Calculated properties

| Crystal | Space group | System | Method | Calculated energy gap of the paramagnetic state from dynamical mean-field theory [eV] | Largest screened local moment along one axis from paramagnetic DMFT [μB] | Maximum DMFT instantaneous local moment √⟨m_z²⟩ [μB] |
|---|---|---|---|---|---|---|
| tetragonal MgNiO₂ | P4/mmm | double counting: following, kelvin: 600 | PBEsol+DMFT at 600 K, paramagnetic | 4.5 | 1.9 | 1.91 |